Simulation summary

r²SCAN gives Pt at the Pd position (Pt_Pd) in MoSi2-type Ti2Pd (20% Pt) a DOS within ~0.4 eV of E_F of 0.676 states/eV per atom.
HSE06 gives P at the N position (P_N) in LaNiN (lanthanum nickel nitride) [P4_2/mmc] (1 in 8) a substitution energy E_sub of 0.87 eV.
HSE06 gives Cl1 Cs1 O2(100) surface [Cmcm] (9.7 Å film) a conduction band minimum below the vacuum level of 1.58 eV.
HSE06 gives intermetallic CoNi3(11-20) surface [R-3m] (4.9 Å film) a DOS within ~0.2 eV of E_F of 0.244 states/eV per atom, a spin polarization near the Fermi level of 19.22 % and a max. atomic spin moment m_s of 2.238 μ_B.
GGA-PBEsol gives Cs2SrMnBr6 (cesium strontium manganese bromide) [P-3m1] a bulk modulus B of 9 GPa.
PET-OMat-S (machine-learned potential) gives the (100) surface of Mg2PtPd3 [Cmmm] (6.0 Å film) a surface energy of 1.40 J/m².
HSE12s gives the (010) surface plane of Mn2Ta2O7 (manganese tantalum oxide) [C2/m] (8.9 Å film) (remark: not the ground state) a net magnetic moment μ of 0.91 μB/atom.
HSE06 predicts that Al4 Cd1 S1 Sb4 [R3m] has an a-axis lattice constant of 7.512 Å, a unit cell dimension b of 4.337 Å, a c lattice constant of 17.75 Å, a D_calc of 4.290 g/cc, an average nearest-neighbor distance of 2.583 Å and a β (conventional cell) of 98.11 degrees.
r²SCAN gives V8N (vanadium nitride) [P4_2/mnm] a D_calc of 6.284 g/cc, an average nearest-neighbor distance of 2.196 Å, an a-axis lattice constant of 8.675 Å, a c lattice constant of 2.960 Å and a mean nearest-neighbour (NN) distance of nitrogen for a coordination number of 6 of 1.991 Å.
LDA gives the (100) surface plane of Mg2HfO4 (magnesium hafnium oxide) [C2/m] (15.8 Å film) an ionisation energy of 6.45 eV.
HSE06 gives K2AgVS4 (potassium silver vanadium sulfide) [Fddd] a formation enthalpy of -1.06 eV atom⁻¹.
PBEsol+SOC predicts that Sb at the Zn position (Sb_Zn) (site 1 of 2) in CdZn2S3 (cadmium zinc sulfide) [R3m] (1 in 8) (remark: doubtful: the moment doesn't fit the electron count, so bands are partly filled on this k-mesh) has a cell spin magnetic moment of 0.893 μ_B, a max. atomic spin moment m_s of 0.234 μ_B and a largest orbital moment magnitude on any atom of 0.003 μ_B.
rMS-RPBEl predicts that Mg3Pd4Sb (magnesium palladium antimonide) [C2/m] has a DOS within ~0.4 eV of E_F of 0.321 states/eV per atom.
r²SCAN predicts that intermetallic TiMoSn [I4/mmm] has an a-axis lattice constant of 3.168 Å, a c lattice constant of 22.76 Å, a D_calc of 7.635 g/cc, an average nearest-neighbor distance of 2.779 Å and a smallest interatomic separation of 2.689 Å.
BLYP gives Zr at the vanadium position (Zr_V) in Ta2VMoC2 (tantalum vanadium molybdenum carbide) [P3m1] (1 in 4) (remark: doubtful: the average over energy may be far from the value at the Fermi level itself, and can even change the other way) a DOS within ~0.4 eV of E_F of 0.455 states/eV per atom.
MS-PBEl predicts that intermetallic ScCu2Ag3 [Imm2] (remark: doubtful: it includes the strain energy of another functional's geometry) has a mixing energy relative to ScCu5 and ScAg5 in the F-43m structure of -4.254 meV/atom.